formula & space group & functional & total magnetic moment per atom [μB per atom] \\
\hline
monoclinic Sc4Zr3TiIn4 & C2/m, no. 12 & r2SCAN & 0.58 \\